DFT results

formula  symmetry  case  theory  strain energy [meV atom⁻¹]  mean in-plane normal stress in the tension-positive convention [GPa]
Ge$_5$Si$_3$  Pm  biaxial ε$_∥$ = +3.6%, (001) plane  GFN1-xTB (tight binding)  25.29  4.475